compound  space group  case  theory  remark  result
TaTiN<sub>2</sub>  I4<sub>1</sub>/amd  vacancy-assisted Zn migration, ordered alloy, substitutional on the N site, paired with a N vacancy  r2SCAN  -  Bader atomic charge of zinc in the transition-state configuration -0.65 e; m_Zn at the TS 0 μ_B; saddle-point relaxation volume 14.1 Å3; minimum Zn-N distance at the transition state 1.86 Å; minimum Zn-Ti distance at the transition state 2.35 Å; minimum Zn-Ta distance at the transition state 2.36 Å
NbSi<sub>2</sub>  P6<sub>2</sub>22  Si-site Zn  r2SCAN  -  Zn Bader charge -0.09 e; Zn magnetic moment 0 μ_B; defect relaxation volume 2.7 Å3; nearest Zn–Si separation 2.55 Å; nearest Zn–Nb separation 2.67 Å
Pd<sub>2</sub>Si  P-62m  Pd-site Zn, lowest-energy inequivalent site  r2SCAN  -  Zn Bader charge 0.54 e; Zn magnetic moment 0 μ_B; defect relaxation volume 1.1 Å3; nearest Zn–Si separation 2.66 Å; nearest Zn–Pd separation 2.68 Å
zinc-blende ZnSe  F-43m  In on Zn's site next to a vacancy of Se, charge +1  r2SCAN  -  mean Bader charge on 2 Zn atoms at 3.1 Å from the defect centre 0.74 e; Bader charge on a single Zn atom at 3.2 Å from the defect centre 0.75 e; mean Bader charge on 3 Se atoms at 3.3 Å from the defect centre -0.82 e; mean Bader charge on 6 Se atoms at 4.1 Å from the defect centre -0.79 e; mean Bader charge on 3 Se atoms at 4.6 Å from the defect centre -0.79 e
sphalerite (ZnS)  -  Zn-site Sn, charge 0, atom: Zn with 4 S at 2.33 to 2.34 Å, 4.1 Å from the defect  r2SCAN  -  net Bader charge on Zn in the ground state 0.94 e; Δq<sub>Bader</sub>(Zn) relative to the pristine bulk 0.00 e
(0001) face of wurtzite-structure ZnO after hydroxylation, carrying 5.6 OH bridges per nm²  -  surface Zn atom (bonded to 5 O; 1.1 Å below the adsorbate-free surface's top heavy atom; one of 2 alike) beside intact adsorbed SiMe3(NMe2), coverage 0.92 × 10¹⁴ cm⁻²  r2SCAN on r2SCAN+rVV10 geometries  the slab has an unscreened polarization field; a bond of the surface opens  net Bader charge of the zinc atom in the ground state 1.36 e; Bader charge of Zn with the core hole (hole charge included) 1.94 e; spread of the Zn 2p3/2 initial-state shifts across like atoms (highest minus lowest) 0.09 eV
Al<sub>2</sub>Pt  Fm-3m  Pt-site Zn  r2SCAN  -  Zn Bader charge -2.50 e; Zn magnetic moment 0 μ_B; defect relaxation volume 0.2 Å3; nearest Zn–Al separation 2.58 Å
TaN  P-6m2  Zn migration by the vacancy mechanism, on N's site, paired with a vacancy of N  r2SCAN  -  Bader charge on Zn in the most stable configuration -0.92 e; μ(Zn) in the lowest-energy state 0.09 μ_B; ΔV<sub>rel</sub> (ground state) 12.0 Å3; d<sub>min</sub>(Zn-Ta) in the lowest-energy configuration 2.31 Å; d<sub>min</sub>(Zn-N) in the lowest-energy configuration 2.92 Å